- OH-covered Cu2O(100) (5.6 bridging OH per nm²), a model for native Cu oxide, reaction O-H* + hexyne → O-(hexyne·H)* (with one of the surface's O pulled off it and onto the C; hexyne = 3-hexyne), supercell area of 1.43 nm²: rev-vdW-DF2//r2SCAN+rVV10 (remark: not checked against measurements) reaction energy (from the separated reactants to the adsorbed products) -1.33 eV
- bare Cu(110) surface, reaction Ru(tmm)(CO)3 → Ru(CO)3* + tmm* (Ru(tmm)(CO)3 = tricarbonyl(trimethylenemethane)ruthenium) at a full inhibitor layer of (dimethylamino)trimethylsilane (bound by SiMe3(NMe2) → SiC5H14N* + ½ H2; 1.9 per nm²), less one molecule per cell,, supercell area of 1.08 nm²: rev-vdW-DF2//r2SCAN+rVV10 (remark: not checked against measurements) reaction energy (from the separated reactants to the adsorbed products) -1.73 eV
- amorphous HfO2 with 6.7 OH/nm², reaction Hf(NMe2)4 → HfC8H24N4(H)* (in which the surface's O-H bond parts, with what it took from the surface in brackets; Hf(NMe2)4 = tetrakis(dimethylamido)hafnium) at a full inhibitor layer of pinacolborane (bound by HBpin + H* → BC6H12O2* + H2; 3.3 per nm²), less one molecule per cell,, supercell area of 1.19 nm²: optB88-vdW//r2SCAN+rVV10 (remark: not checked against measurements; one patch of a glass that a learned potential made) reaction energy (from the separated reactants to the adsorbed products) -0.81 eV
- amorphous Si3N4 with 4.3 NH2 and 4.3 NH per nm², carrying the product of Ru(PhEt)(Et-chd) → Ru(PhEt)* + Et-chd, reaction Ru(PhEt)* + H2 → RuH(PhEt·H)*, supercell area of 1.16 nm²: HSE06-D3(BJ)//r2SCAN+rVV10 (remark: not checked against measurements; its edge-sharing tetrahedra may be unusually reactive; one patch of a glass that a learned potential made; the path runs on past a lower product; the precursor's own reaction is doubtful; the reference surface relaxed to a lower form; the slab has a lower form; the surface rearranged as it relaxed) reaction energy (from the separated reactants to the adsorbed products) -1.03 eV
- H/Ge(100)-(2×1) at one H per dimer atom, reaction HfCl4 → HfCl3* + Cl*, supercell area of 1.28 nm²: optB88-vdW//r2SCAN+rVV10 (remark: not checked against measurements) reaction energy (from the separated reactants to the adsorbed products) 0.48 eV
- dimerized (100) face of Si0.5Ge0.5 (2×1 reconstruction, every dimer atom singly H-terminated), reaction Si-H* + Ru(dmbd)(CO)3 → Si-Ru(CO)3(dmbd·H)* (Ru(dmbd)(CO)3 = tricarbonyl(2,3-dimethylbutadiene)ruthenium), supercell area of 1.22 nm²: rev-vdW-DF2//r2SCAN+rVV10 (remark: not checked against measurements; one random arrangement of the alloy) reaction energy (from the separated reactants to the adsorbed products) -0.22 eV
- amorphous SiO2 with 4.1 OH/nm², reaction [C6H6O3P]* + Ru(tmm)(CO)3 → [C6H6O3P]Ru(tmm)(CO)2* + CO (Ru(tmm)(CO)3 = tricarbonyl(trimethylenemethane)ruthenium) at a full inhibitor layer of phenylphosphonic acid (bound by PhPO3H2 + OH* → PC6H6O3* + H2O; 3.4 per nm²), supercell area of 1.45 nm²: ωB97M-V//r2SCAN+rVV10 (remark: not checked against measurements; one patch of a glass that a learned potential made; the slab has a lower form) reaction energy (from the separated reactants to the adsorbed products) 0.52 eV, reaction energy (from the separated reactants to the separated products) 0.72 eV
- amorphous MoO3 with 4.1 OH per nm² (a model of molybdenum's native oxide), carrying the product of Ru(chd)(CO)3 → Ru(chd)(CO)2* + CO, reaction Ru(chd)(CO)2* + H2 → Ru(chd)(CO)(H2)* + CO, supercell area of 1.46 nm²: HSE06-D3(BJ)//r2SCAN+rVV10 (remark: not checked against measurements; its electronic state is in doubt; one patch of a glass that a learned potential made; the precursor's own reaction is doubtful) reaction energy (from the separated reactants to the separated products) 1.17 eV
- bare cubic TaN(100), distorted, reaction MoOF4 → MoOF3* + F*, supercell area of 1.54 nm²: rev-vdW-DF2//r2SCAN+rVV10 (remark: not checked against measurements; its electronic state is in doubt; the ideal slab's distortion is peculiar to this cell) reaction energy (from the separated reactants to the adsorbed products) -6.07 eV
- H-covered Co(0001) (1 ML, fcc sites), reaction Mo(CO)6 → Mo(CO)5* + CO*, supercell area of 0.84 nm²: optB88-vdW//r2SCAN+rVV10 (remark: not checked against measurements) reaction energy (from the separated reactants to the adsorbed products) -0.03 eV
- clean TiN (100) facet, reaction [C6H5O]* + MoCl5 → Cl* + [C6H5O]MoCl4 at a full inhibitor layer of phenol (bound by phenol → C6H5O* + ½ H2; 5.6 per nm²), less one molecule per cell,, supercell area of 1.78 nm²: optB88-vdW//r2SCAN+rVV10 (remark: not checked against measurements) reaction energy (from the separated reactants to the separated products) -0.56 eV
- monoclinic ZrO2(-111), hydroxylated (4.5 bridging OH per nm²), reaction O-H* + Zr(NMe2)4 → O-Zr(NMe2)3* + HNMe2 (Zr(NMe2)4 = tetrakis(dimethylamido)zirconium) at a full inhibitor layer of butanethiol (bound by BuSH + OH* → C4H9S* + H2O; 3.0 per nm²), less one molecule per cell,, supercell area of 1.33 nm²: ωB97M-V//r2SCAN+rVV10 (remark: not checked against measurements; other bonds change too) reaction energy (from the separated reactants to the adsorbed products) -1.79 eV, reaction energy (from the separated reactants to the separated products) -0.90 eV
- bare Mo(110) surface, reaction Mo(MeCp)(CO)2(NO) → O* + C8H7MoNO2* (Mo(MeCp)(CO)2(NO) = dicarbonyl(methylcyclopentadienyl)(nitrosyl)molybdenum) at a full inhibitor layer of aniline (bound by aniline → C6H6N* + ½ H2; 2.6 per nm²), supercell area of 1.54 nm²: optB88-vdW//r2SCAN+rVV10 (remark: not checked against measurements; a spectator ligand has slipped on or left its metal; other bonds change too; the inhibitors move aside, over an unknown barrier) reaction energy (from the separated reactants to the adsorbed products) -1.43 eV
- bare Ru(0001) surface, reaction HfCl4 → HfCl3* + Cl* at a full inhibitor layer of (dimethylamino)dimethyl(octyl)silane (bound by SiMe2(nOct)(NMe2) → SiC12H28N* + ½ H2; 1.9 per nm²), less one molecule per cell,, supercell area of 1.57 nm²: optB88-vdW//r2SCAN+rVV10 (remark: not checked against measurements; the inhibitors move aside, over an unknown barrier; the reference layer relaxed to a lower form) reaction energy (from the separated reactants to the adsorbed products) -2.27 eV
- amorphous Al2O3 with 7.2 OH/nm², reaction [C7H5O2]* + MoCl5 → Cl* + [C7H5O2]MoCl4* at a full inhibitor layer of benzoic acid (bound by PhCOOH + OH* → C7H5O2* + H2O; 4.5 per nm²), less one molecule per cell,, supercell area of 1.11 nm²: r2SCAN+rVV10 (remark: not checked against measurements; a chelated product may be lower; a product has no bond to the surface, and might desorb; one patch of a glass that a learned potential made; other bonds change too; the slab has a lower form) reaction energy (from the separated reactants to the adsorbed products) 0.21 eV
- GaN(0001) with 3/4 ML OH and 1/4 ML H2O on the top-layer Ga atoms, reaction MoCl5 → MoCl5* (in which the surface's O-H bond parts), supercell area of 1.05 nm²: HSE06-D3(BJ)//r2SCAN+rVV10 (remark: not checked against measurements; the polar slab has an unscreened field; the slab has a lower form) reaction energy (from the separated reactants to the adsorbed products) -1.66 eV
- disordered RuO2 layer on Ru(0001), with 3.8 OH per nm² (a model of ruthenium's native oxide), reaction O-H* + Hf(NMe2)4 → O-Hf(NMe2)3* + HNMe2 (Hf(NMe2)4 = tetrakis(dimethylamido)hafnium) at a full inhibitor layer of pyridine (bound by pyridine → pyridine*; 1.9 per nm²), less one molecule per cell,, 1.57 nm² cell: optB88-vdW//r2SCAN+rVV10 (remark: not checked against measurements; its electronic state is in doubt; one patch of a glass that a learned potential made) reaction energy (from the separated reactants to the adsorbed products) -3.09 eV, reaction energy (from the separated reactants to the separated products) -2.67 eV
- amorphous WO3 with 4.1 OH per nm² (a model of tungsten's native oxide), reaction O-H* + Ru(EtCp)(dmpd) → O-Ru(dmpd)* + EtCpH (Ru(EtCp)(dmpd) = (2,4-dimethylpentadienyl)(ethylcyclopentadienyl)ruthenium), 1.46 nm² cell: optB88-vdW//r2SCAN+rVV10 (remark: not checked against measurements; one patch of a glass that a learned potential made) reaction energy (from the separated reactants to the adsorbed products) -0.77 eV, reaction energy (from the separated reactants to the separated products) 0.04 eV, desorption energy of the gaseous product 0.81 eV
- bare W(110) surface, reaction WF6 → WF5* + F* at a full inhibitor layer of acetylacetone (enol) (bound by Hacac → C5H7O2* + ½ H2; 2.7 per nm²), less one molecule per cell,, supercell area of 1.48 nm²: optB88-vdW//r2SCAN+rVV10 (remark: not checked against measurements) reaction energy (from the separated reactants to the adsorbed products) -3.62 eV
- amorphous Ta2O5 surface with 4.7 OH per nm², after dissociative adsorption Mo(cht)(CO)3 → Mo(cht)(CO)2* + CO, reaction Mo(cht)(CO)2* + H2 → Mo(cht)(CO)(H2)* + CO, supercell area of 1.27 nm²: rev-vdW-DF2//r2SCAN+rVV10 (remark: not checked against measurements; one patch of a glass that a learned potential made; the slab has a lower form) reaction energy (from the separated reactants to the adsorbed products) 1.06 eV, reaction energy (from the separated reactants to the separated products) 1.47 eV, desorption energy of the gaseous product 0.41 eV